Calculated properties

- orthorhombic Mg4 Sn4 Sr3 (No. 71): r2SCAN meta-GGA magnetic moment 0.00 μ_B/atom
- tetragonal As4 In12 Mg5 P20 Si5 Tl2 (No. 82): r2SCAN meta-GGA magnetic moment 0.00 μ_B/atom
- tetragonal Mg1 N1 Sb1 Th1 (No. 129): r2SCAN meta-GGA magnetic moment 0.00 μ_B/atom
- rhombohedral C4 Nb2 Sc3 (No. 166): r2SCAN meta-GGA magnetic moment 0.00 μ_B/atom
- orthorhombic Mg7 O10 Zn3 (No. 65): HSE06 hybrid DFT magnetic moment 0.00 μ_B/atom
- rhombohedral As1 Hf1 Rb1 S1 (No. 160): r2SCANh magnetic moment 0.00 μ_B/atom
- monoclinic Ca3 Cd7 Cl10 H10 O10 (No. 10): HSE06+D3 magnetic moment 0.00 μ_B/atom
- tetragonal Cs1 Ga2 Sb4 Ta8 (No. 123): r2SCAN meta-GGA (remark: the magnetic order is undecided) magnetic moment 0.08 μ_B/atom